| crystal | symmetry | system | theory | result | experimental value |
|---|---|---|---|---|---|
| V$_{2}$MoRu | P4/mmm, no. 123 | fixed Nb$_{2}$MoRu cell | DFT (LDA) | density of states within about 0.2 eV of the Fermi level 0.616 states/eV per atom; mean Fermi velocity 3.722 10⁵ m/s | - |
| lithium yttrium tetrafluoride | P4/mmm, no. 123 | - | TPSS | theoretical smallest direct gap 7.525 eV | LiYF4 (I41/a): optical gap 10.5 eV (host band transition energy) |